Ga1 Ni1 Ti2 (P4/mmm, #123)
functional: GGA-PBEsol
frequency of the lowest Γ-point optical mode (negative values denote imaginary frequencies): 131.0 cm^-1
phonon contribution to the basal-plane electrical resistivity at 300 K: 28.75 μΩ cm
e-ph resistivity at 300 K (I ∥ c): 24.24 μΩ cm
dimensionless electron–phonon coupling λel-ph: 0.376
electron mean free path (EMFP) at 300 K: 4.547 nm

Na1 Po1 Te1 Y1 (R-3m, #166)
functional: PET-MAD-S 1.6+D3(BJ) (machine-learned potential)
V/N: 31.5 Å3/atom

Al1 Cu3 Ga2 (P4/mmm, #123)
functional: SCAN
average DOS within approximately ±0.2 eV of the Fermi level: 0.236 states/eV per atom

MgC2 (P6/mmm), on the lattice of MgB2
functional: LAK
average DOS within approximately ±0.2 eV of the Fermi level: 0.400 states/eV per atom
average band velocity magnitude at EF: 7.681 10⁵ m/s

InAl2GaAsSb3 (Pm)
functional: r2SCAN+D3(BJ)
V/N: 28.5 Å3/atom

Ga1 In1 Ti4 (P-6m2, #187)
functional: r²SCAN
ΔHf: -0.30 eV atom⁻¹

rutile NbO2, lattice parameters set to MoO2 values
functional: r²SCAN
frequency of the lowest Γ-point optical mode (negative values denote imaginary frequencies): 29.83 cm^-1

Ni2B (I4/mcm), at 8 GPa
functional: GGA-PBEsol
calculated E_gap: 0.00 eV
measured: Ni2B (I4/mcm) at ambient pressure: band gap = 0 eV (metallic, no gap)

Cd6 Mg1 S7 (R3m, #160)
functional: GGA-PBEsol
calculated E_gap: 1.17 eV

In2BNP2 (Cm)
functional: r²SCAN
remark: doubtful: so small a gap may close between the k-points
calculated E_gap: 0.04 eV

Mg1 S3 Se2 Zn4 (R3m, #160), under uniaxial strain of +3.6% in the [1-100] direction
functional: GGA-PBEsol
remark: without LO-TO splitting
highest-frequency Γ mode without LO–TO splitting: 374 cm^-1

Ba1 Li2 P1 Sb1 (I4mm, #107)
functional: MS-PBEl
directionally averaged hole effective mass (harmonic mean): 0.378 m0